1. aqueous-phase hydrolysis of the Si-O linkage by water in the Si(OSiH3)F2-OSiH3 cluster representing SiO2, microsolvated by 4 additional waters, in pure water, associative channel: LC-ωPBE-D3(BJ)/SMD//B3LYP-D4 (remark: this method missed its lab check; the change with temperature is unreliable) log10 of the per-bond transition state theory rate in s⁻¹ at 80 °C in pure H2O 3.8, log10 of the per-bond transition state theory rate in s⁻¹ at 160 °C in pure H2O 3.6
2. amorphous In-Ga mixed oxide with a molar In-to-Ga ratio of 1:2, O atom (bonded to 2 In and 1 Ga; to 3 In and 1 Ga without the defect; 2.24 Å from the defect) at an O vacancy (charge +2; the missing O was bonded to 1 In and 2 Ga; nearest metals Ga at 2.1 Å, In at 2.1 Å, Ga at 2.2 Å, Ga at 2.6 Å and Ga at 3.4 Å): LAK on r²SCAN geometries (remark: such values missed their lab check; a learned potential made the glass) C_Q(¹⁷O) 3.59 MHz
3. interstitial H near the interfaces of Hf0.5Zr0.5O2 on an interfacial SiO2 layer on Si(001), 1.7 Å into the amorphous SiO2 from interface 2, the first interface of SiO2 with Hf0.5Zr0.5O2, bonded to 1 O at charge +1, bonded to 2 Hf at charge -1, Fermi level at the VBM of Si, against H2 molecules: HISS (remark: one site in one model; its depth differs with its charge; not checked against measurements) ΔEf, charge state -1 0.94 eV
4. O vacancy near the interface of nitrided SiO2 on 4H-SiC(11-20), 2.6 Å from interface 1 in a-SiO2, coordinated by 2 Si: r2SCAN (remark: one site in one model; a metastable level in HSE06; its rebonding leaves an atom further out short of a bond; not converged with the cell's size; a charge may be bound only by the small cell; the same calculation in HSE06 missed its lab check) defect level (+2/+1) above EV of 4H-SiC 0.47 eV
5. cubic ScAl (Pm-3m), Re impurity, chemical potentials bounded by the elemental phases or spontaneous vacancy formation, competing compounds not considered: optB86b-vdW on r²SCAN geometries (remark: the same calculation in r2SCAN missed its lab check) Q (V_Al mechanism, equilibrium, Sc-rich, from the most stable site) 3.43 eV, equilibrium activation energy for diffusion by the Al vacancy mechanism, relative to its most stable site (Al-rich limit) 4.38 eV
6. interstitial H in amorphous In-Sn oxide (In:Sn = 9:1), Fermi level at the conduction band minimum, against ½H2: HISS (remark: a learned potential made the glass; not checked against measurements) std. dev. of formation energy over sites, q = +1 0.19 eV, site-to-site standard deviation of the defect formation energy (q = -1, hydride only for q = -1) 0.38 eV
7. phenol adsorbed on bare monoclinic ZrO2(-111), coverage 0.75 per nm², reacted: split into C6H5O (on Zr) and H (on O), 1 O-H bond opened: rev-vdW-DF2//r²SCAN+rVV10 (remark: other products may be lower) adsorption energy with surface reaction, referenced to the gas-phase molecule (exothermic negative) -1.91 eV
8. the reaction Mo(PhEt)2* → Mo(PhEt)* + PhEt* on Mo(110) precovered with 9.1 NH per nm², 1.75 nm² cell, PhEt: ethylbenzene: RPBE//rev-vdW-DF2 (remark: the layer has a lower arrangement that the search missed; the path may rise further; only an estimate, as no saddle converged) transition-state level on the energy profile, with the gas-phase reactant as zero 3.60 eV
9. clean Pd(111) surface, Si atom (in SiH; bonded to H, and to 3 Pd of the surface) of reacted SiH4 (split into SiH (on Pd) and 3 × H (on Pd)), surface coverage 0.95 nm⁻²: r²SCAN on r²SCAN+rVV10 geometries (remark: other products may be lower) Bader charge on Si in the ground state 1.82 e, Bader atomic charge q(Si) in the core-hole final state, hole charge counted 0.62 e, change in adsorbate Bader electron population from the ground state to the core-hole state (overestimates electron transfer) 1.87
10. reaction CH* → C* + H* on Co/Si-terminated CoSi(100) precovered with 15.4 Si per nm², 1.17 nm² of surface per periodic cell: optB88-vdW//rev-vdW-DF2 (remark: not checked against measurements; the surface itself rearranges; the layer rearranges into a higher form than its reference, and a lower one may exist) ΔEr (each adsorbed species calculated separately) 0.59 eV
11. the gas-phase ligand exchange Ga(C2H5)(CH3)2 + Al(CH3)3 → Ga(CH3)3 + Al(C2H5)(CH3)2: CCSD(T)//ωB97X-D3(BJ) (remark: not checked against measurements) ΔH of reaction at 298 K 4.8 kJ mol⁻¹
12. O interstitial near the interface of noncrystalline SiO2 on noncrystalline InGaZnO4 (model 2), site in a-SiO2 at 1.9 Å from interface no. 2, bound to 1 O in the +1 state and to 1 In plus 1 Si in the -2 state: HISS (remark: one site in one model; the same calculation in HSE06 missed its lab check) trap energy ET − EV for the +1/0 transition, with respect to the a-InGaZnO4 valence band 2.00 eV
13. monoclinic HfO2 (P2_1/c), Ca-Ta pair (Ca(Hf)–Ta(Hf)), charge 0, spin 1/2, about C1 symmetry, nucleus: Hf with 7 O at 1.97 to 2.38 Å, 2.11 Å from the atom with the most spin: PBEsol on HSE06 geometries (remark: this charge is never the stable one; the isotropic part lacks core polarization) isotropic component of the ¹⁷⁷Hf hyperfine tensor -15.5 MHz, dipolar ¹⁷⁷Hf hyperfine coupling constant T (A∥ = a_iso + 2T) 2.15 MHz
14. clean (10-10) surface of AlN, surface Al atom (bonded to 3 N, and to C of the adsorbate; level with the adsorbate-free surface's top heavy atom) beside intact adsorbed hexafluorobutadiene, surface coverage 1.08 nm⁻²: PBEsol ΔSCF on r²SCAN+rVV10 geometries (remark: its lab check passed, but had no case like this; at best metastable, as a reacted form is lower) Al 2p3/2 binding energy shift relative to the substrate peak 0.69 eV
15. the reaction TiF4* + SiI3* → TiF3* + SiFI3* on Si/Ti-terminated C54-TiSi2(131) (axes a < b < c): r²SCAN+rVV10//rev-vdW-DF2 (remark: this method puts whole depositions too far uphill; an adsorbate has partly split; close to its periodic image, so may depend on the cell's size) ΔEr (each adsorbed species calculated separately) 0.15 eV
16. a Si vacancy near the interface of SiO2 on Si0.75Ge0.25(110) strained to Si, 2.6 Å into the Si0.75Ge0.25 from interface 2, at a site bonded to 2 Ge + 2 Si: HSE06 (remark: one site in one model; shallow levels aren't counted; includes a wider rearrangement of the stack) thermodynamically stable charge state for EF at the Si0.75Ge0.25 valence band maximum 0.00 e, stable charge q at the Si0.75Ge0.25 conduction-band edge Fermi level position -2 e